Computed values

LAK on r²SCAN geometries run on amorphous In-Ga-O with In:Ga = 1:2, O atom (bonded to 2 In and 1 Ga; to 2 In and 2 Ga without the defect; 3.98 Å from the defect) at interstitial H (charge -1; as a hydroxyl; nearest metals Ga at 2.4 Å, Ga at 2.5 Å, Ga at 2.6 Å, Ga at 2.6 Å and In at 2.8 Å) (remark: such values missed their lab check; a learned potential made the glass; metals trap two of the electrons, and in HSE06 such forms are almost never as stable as charge +1; includes a lasting rearrangement of the glass; the sign means little, as η is near 1) finished: ¹⁷O quadrupolar coupling constant C_Q = -3.48 MHz